First-principles data

* LiTaO3 (R3c), LiNbO3-type structure, in shear on (01-12) along [0-111], other stresses relaxed: r2SCAN minimum acoustic wave modulus ρv_min² (17.5% shear strain) 3.1 GPa
* an O vacancy near the interface of amorphous HfO2 on amorphous Al2O3, 0.1 Å into the amorphous Al2O3 from interface 1, total charge +1, reaction: H in the O vacancy → the vacancy + H on a nearby anion: HSE06 + transition-state theory with a kT/h prefactor (remark: one path at one site in one model; not checked against measurements) log10 of the zero-point-energy-corrected forward reaction frequency in Hz (s⁻¹) at 125 °C -12.6, log10 of the zero-point-energy-corrected forward reaction frequency in Hz (s⁻¹) at 400 °C -2.0
* CH3C(O)CHCO/Cu(111) adsorption system: rev-vdW-DF2 (remark: this method missed its lab check on binding energies) harmonic Gibbs free energy of adsorption at 10 Pa and 200 °C 0.44 eV, harmonic Gibbs free energy of adsorption at 10 Pa and 300 °C 0.73 eV, harmonic Gibbs free energy of adsorption at 10 Pa and 400 °C 1.01 eV
* MoSi2 (molybdenum disilicide) (I4/mmm), (112) slab, outer planes as cut: Mo/Si/Si/Mo at depths of 0.0/0.6/1.3/2.0 Å, axes: 3.2 × 3.2 × 7.9 Å: rev-vdW-DF2 (remark: not checked against measurements) WF 3.8 eV; vs experiment: MoSi2 (I4/mmm): work function = 4.73 eV
* amorphous HfO2 surface bearing 6.7 OH groups per nm², reaction O-H* + Hf(MeCp)2Me(OMe) → O-Hf(MeCp)2Me* + MeOH (Hf(MeCp)2Me(OMe) = methoxo(methyl)bis(methylcyclopentadienyl)hafnium), 1.19 nm² supercell: ωB97M-V//r2SCAN+rVV10 (remark: r2SCAN+rVV10 missed its lab check on barriers; a lower path may exist; one patch of a glass that a learned potential made) activation barrier from the adsorbed state 0.92 eV, apparent barrier (transition state vs. separated reactants) -0.75 eV
* F-adsorbed diamond(100) (θ = 19.8 F/nm², clean starting surface: 2×1, symmetric dimers), 1.01 nm² surface cell: r2SCAN+rVV10 (remark: a rebuilt layer, which a real surface needn't reach; r2SCAN+rVV10's magnetism here may be an artefact; this coverage is unstable against its neighbours, or a lower structure was missed) Q_Bader (mean) of added F bound to 1 C -0.66 e, d_F-C (avg.), added F bound to 1 C 1.341 Å
* Al3Sc (Pm-3m), slip by 1/2[110] on (001), between atomic planes 2.04 Å apart: r2SCAN (remark: not checked against measurements) unstable stacking-fault energy, relaxed only along the normal 1143 mJ/m², normalized displacement at the GSFE curve maximum, with atoms relaxed only normal to the fault plane 0.5, τ_max (relaxed only along the normal) 12.66 GPa, GSFE at full slip (normal relaxation only) 367 mJ/m²
* α-cristobalite SiO2(101) with 4.9 single silanols per nm², reaction Hf-O-H* + Zr(NMe2)4 → Hf-O-Zr(NMe2)3* + HNMe2 (next cycle's ligand exchange; following O-H* + HfCl4 → O-HfCl3* + HCl and then O-HfCl3* + H2O → O-HfCl2(OH)* + HCl and then O-HfCl2(OH)* + H2O → O-HfCl(OH)2* + HCl and then O-HfCl(OH)2* + H2O → O-Hf(OH)3* + HCl; the grafted Hf is bonded to one O and one OH of the surface), 1.63 nm² cell: r2SCAN+rVV10 product-state bond length of the newly formed Zr–O bond 2.43 Å
* benzaldehyde adsorbed on TiN(111), with a full layer of O in the places of the next N, molecularly adsorbed at 1.08 per nm²: vdW-DF2 (remark: an idealized termination; a bond of the surface opens) length of the shortest adsorbate-to-surface O-Ti bond 1.95 Å
* Si(111) with every top Si atom bearing a single H, etch step (*Si)SiI3 + I(g) → *Si• + SiI4(g) (I• breaking the last Si-Si back bond), 1.15 nm² surface cell: HSE06-D3(BJ)//r2SCAN+rVV10 (remark: this method missed its lab check on barriers; a lower path may exist; its electronic state is in doubt; semilocal DFT tends to lower or remove radicals' barriers) activation energy from the adsorbed state 1.43 eV, reverse barrier from the adsorbed products 1.39 eV
* amorphous In-Ga-Zn oxide (In:Ga:Zn = 3:1:2), 12 O atoms (those within 4 Å of the defect) at an O vacancy (charge 0; the missing O was bonded to 2 In, 1 Ga and 1 Zn; nearest metals In at 1.5 Å, In at 1.7 Å, Ga at 2.3 Å, Zn at 2.9 Å and Ga at 3.4 Å): r2SCAN (remark: not checked against measurements; a learned potential made the glass; includes a lasting rearrangement of the glass) initial-state contribution to the mean oxygen 1s binding-energy shift from the same atoms in the absence of the defect 0.01 eV
* periodic stack of TiO2 and ZrO2 (001) layers sharing one rutile lattice, 3 and 3 cation planes in turn, stress-free, space group Amm2: DD-PBE0 on r2SCAN+rVV10 geometries (remark: not checked against measurements) calculated electronic band gap 3.8 eV
* the aqueous cleavage of the Si-O bond of Si(NH2)(OH)2-OSiH3 (a cluster model of silicon oxynitride) by acid hydrolysis with H3O⁺, 3 further explicit waters, etchant at 1 mol/L, associative path: r2SCAN-D4/SMD//B3LYP-D4 (remark: this method missed its lab check; in ωB97M-V/SMD it lies below a neighboring minimum, so is no barrier from that side) Gibbs energy ΔG of transition state 2 (transfer of hydrogen) relative to the infinitely separated reactants at 25 °C -9.6 kJ/mol
* P21/c Hf0.5Zr0.5O2 co-doped with 6.25% La and 3.12% Ge on the cation sublattice, charge-compensated by vacancies on 1.56% of O sites, stress-free, Zr15Hf14La2GeO63 SQS supercell, one configuration: r2SCAN (remark: not checked against measurements) relative energy (polar Pca2_1 phase = 0) -29.0 meV per formula unit
* low-density a-InGaZnO4 (ρ = 5.53 g/cm³), Zn atom (bonded to 5 O at 1.93 to 2.45 Å), defect-free, melt-quenched sample 5: HSE06 on r2SCAN geometries (remark: such values missed their lab check; a learned potential made the glass) ⁶⁷Zn quadrupolar coupling constant C_Q -33.4 MHz
* 3C-SiC (F-43m), vacancy of C next to interstitial H, in its lowest form at each charge: HSE06 (remark: not checked against measurements) charge-state transition level (+1/0) referenced to the VBM 2.07 eV, rate of change with pressure of E_T − E_V for the (+1/0) level 3 meV/GPa, pressure dependence of the (+1/0) level depth below E_C, d(E_C − E_T)/dP -5 meV/GPa
* O vacancy near the SiO2/4H-SiC(1-100) interface, 1.2 Å deep in the a-SiO2 layer measured from interface 2, bonded to 2 Si: HISS (remark: one site in one model; the defect moves or rebonds away from this site; the same calculation in HSE06 missed its lab check) (0/-2) charge transition level above the VBM of 4H-SiC 2.87 eV
* P42/nmc-phase Hf0.5Zr0.5O2 whose cation sites are 3.12% Sr and whose O sites are 1.56% vacant, the vacancies compensating the dopant, lattice-matched to the polar phase's (001) plane under -2% biaxial strain, own minimum-energy orientation, cation disorder from a single Zr16Hf15SrO63 SQS: r2SCAN (remark: not checked against measurements; the tetragonal cell is distorted, and is tetragonal only on average) mean high-frequency relative permittivity 4.83
* zinc-blende GaP (F-43m), Zr on Ga's site: HSE06 (remark: this method missed its lab check) highest stable charge state 1 e, lowest stable charge state -1 e
* the gas-phase dissociative ionization e⁻ + ZnCl(hmds) → Zn(hmds) + Cl⁺ + 2 e⁻, hmds: bis(trimethylsilyl)amido: r2SCAN-D4//ωB97X-D3(BJ) (remark: not checked against measurements) thermochemical threshold E_th(0 K) 17.63 eV
* HfNiGa (P-62m), after r2SCAN structural relaxation: r2SCAN + Boltzmann transport with a constant relaxation time (remark: this method missed its lab check on Hall coefficients for a constant mean free path; may not be converged; so anisotropic that a polycrystal's value can lie far from the mean; numerically unsure, as it hardly conducts in one direction) ordinary low-field Hall coefficient R_H for B ∥ a at 295 K (negative for electrons) 0.674 ×10⁻¹⁰ m³/C, ordinary Hall resistivity per unit field ρ_H/B at 295 K for weak B along c (negative for electron-like conduction) 6.23 ×10⁻¹⁰ m³/C, ordinary Hall effect (OHE) coefficient averaged over orientations at 295 K (weak field, negative for electrons) 2.53 ×10⁻¹⁰ m³/C
* loss of one H atom from adsorbed CH3N(CH)CH3 to the Co(0001) surface, leaving CH3N(C)CH3* and H*: optB88-vdW//rev-vdW-DF2 (remark: the same calculation in rev-vdW-DF2 missed its lab check) activation energy from the adsorbed reactant 0.10 eV
* gas-phase reaction Zn(NEt2)2 → ZnH(NEt2) + EtN=CHMe: ωB97M(2)//PBE0-D3(BJ) (remark: not checked against measurements) ΔH_rxn at 298 K 90.3 kJ/mol
* gas-phase reaction Al(dmap)I2 → Al(CH3)I2 + CH3N(CH3)CH2CHO, dmap: 1-dimethylamino-2-propoxide: transition-state theory on ωB97M-V//PBE0-D3(BJ) with Lindemann falloff (remark: this method missed its lab check on main-group rates; the saddle lies below the separated products) log10(k_uni/s⁻¹) at 300 °C, 100 Pa N2 buffer gas -12.5